Simulation summary

Rh₂SnPb₃ in Fmm2 | HSE06 | calculated electronic band gap 0.0 eV
beta-cobalt monoaluminide, Hf substitutional on Al (Hf_Al), x_Hf = 12.5% | r2SCAN | length of lattice vector a 2.874 Å | ⟨dNN⟩ (dopant site, 8-fold coordination) 2.541 Å | volumetric strain based on volume per atom 5.466 %
La9In3C2 in P-3m1 | WC | mean density of states in a window of roughly ±0.4 eV centred on EF 0.891 states/eV per atom
Ga₄BiSb₃S₈ in R-3m | r2SCAN | average volume per atom 23 A^3/atom
TaZn₃ in P4/mmm, Al substitutional on Zn (Al_Zn) (next to 4 Ta and 8 Zn), substituted fraction x = 1/24 | BEEF-vdW (remark: doubtful: it includes the strain energy of another functional's geometry) | substitution energy E_sub 0.0 eV
Al2NAs in P3m1 | r2SCAN | mean density of states in a window of roughly ±0.4 eV centred on EF 0.075 states/eV per atom
Hf2Ge in I4/mcm, (101) surface, 10.2 Å film | SCAN (remark: doubtful: it includes the strain energy of another functional's geometry) | surface energy γ 2.2 J/m2
ordered CoGa₀.₅Al₀.₅, (110) film, approximately 8 Å thick, with In on the outermost Al sites | PBEsol (remark: doubtful) | mean density of states in a window of roughly ±0.2 eV centred on EF 0.856 states/eV per atom
V₄Rh in C2/m | PBEsol | Debye temperature (elastic) 473.3 K
ordered Hf₀.₅Zr₀.₅H₂S₂ in C2/m | BEEF-vdW | incompressibility 18 GPa
SrSbVO₅ in P-1 | r2SCAN | formation energy from the elements -2.6 eV per atom
BaMgAuAg in R3m | PBEsol | mean density of states in a window of roughly ±0.4 eV centred on EF 0.485 states/eV per atom